Simulation summary

compound & space group & case & functional & remark & result \\
\hline
AlN & P63mc & recoiling Al atom, wurtzite structure, bonded to 4 N, 192-atom cell at 0 K, kicked about 3° off the line of one of its bonds, away from that neighbour, 67° from pointing at a bonded neighbour, 72° from the c axis, on a line that passes 1.3 Å from the Al atom 4.2 Å ahead & r2SCAN molecular dynamics & not checked against measurements & E$_{d}$ (any lasting lattice damage) 28.4 eV; minimum recoil energy to create a vacancy–interstitial pair of either the recoiling atom or another atom 28.4 eV \\
H-covered InN(0001)-2×2 with N adatoms & - & reaction H(g) + H* → H2(g) (abstraction by a radical) at a surface N adatom, 1.30 nm² cell & r2SCAN+rVV10 & not checked against measurements & precursor-state adsorption energy before reaction (negative = bound) -0.06 eV; energy of the separated products relative to the separated reactants 0.09 eV; pre-desorption reaction energy, from separated reactants to adsorbed products 0.04 eV; desorption energy of the volatile product 0.05 eV \\
fluorinated (-111) facet of m-HfO$_{2}$ carrying 18.3 F per square nanometre & - & reaction HfBr3* + F* → Hf vacancy + HfFBr3(g) at a top Hf atom (originally bonded to already come out onto the surface, 6.3 Å from its site, and has 6 F), in a rebuilt form of the surface, 1.31 nm² cell & ωB97M-V//r2SCAN+rVV10 & not checked against measurements; the surface has many rebuilt forms, and lower ones may exist; the surface is metastable, as it has a lower form & E$_{des}$ of the etch product 3.03 eV \\
Si$_{2}$N$_{2}$O (disilicon dinitride oxide) & Cmc2$_{1}$ & P atom occupying a Si lattice site, charge 0, spin 1/2, about C1 symmetry, nucleus: Si with 1 O at 1.65 Å and 3 N at 1.72 to 1.73 Å, 3.02 Å from the atom with the most spin & DD-PBE0 on HSE06 geometries & this charge is never the stable one; the isotropic part lacks core polarization & isotropic hyperfine constant a(²⁹Si) 6.52 MHz; anisotropic ²⁹Si hyperfine constant b (A∥ = a + 2b) -0.92 MHz \\
amorphous oxide with a metal composition of In:Ga:Zn = 2:2:1 & - & O atom (bonded to 1 In, 2 Ga and 1 Zn; 3.85 Å from the defect) at interstitial H (charge +1; as a hydroxyl; nearest metals Zn at 2.5 Å, Zn at 2.6 Å, Ga at 2.7 Å, In at 2.7 Å and In at 2.9 Å) & r²SCAN & not checked against measurements; a learned potential made the glass; without the cell's charged background, about 0.2 eV higher per unit of positive charge; with the core hole its sign may differ & O 1s binding energy shift in the initial-state approximation, relative to the O mean in the pristine film 0.34 eV; change in the atom's initial-state O 1s binding energy on introducing the defect 0.11 eV \\
Σ77 (645)[11-2] symmetric tilt grain boundary in CsCl-type NiAl & - & - & r²SCAN & not checked against measurements; a lower structure may exist & grain boundary energy per unit area 1.126 J/m2; interfacial excess volume per unit area 0.34 Å \\
gaseous MoCp2Br2⁻ & - & in loosely held pieces, anion of: dibromobis(cyclopentadienyl)molybdenum & ωB97M-V//ωB97X-D3(BJ) & - & spin degeneracy of the electronic ground state 2 \\
amorphous InGaZnO$_{4}$ & - & O atom (of a hydroxyl; neighbours Zn at 2.00 Å (which has 4 O), In at 2.17 Å (5 O); H at 0.970 Å; 0.97 Å from the defect) at interstitial H (charge +1; as a hydroxyl; nearest metals Zn at 2.4 Å, Ga at 2.5 Å, In at 2.8 Å, In at 2.9 Å and Zn at 2.9 Å) & HSE06 ΔSCF on r2SCAN geometries & a learned potential made the glass; includes a lasting rearrangement of the glass; without the cell's charged background, about 0.2 eV higher per unit of positive charge & ΔE$_{B}$(O 1s) with respect to the pristine-film O average 1.32 eV \\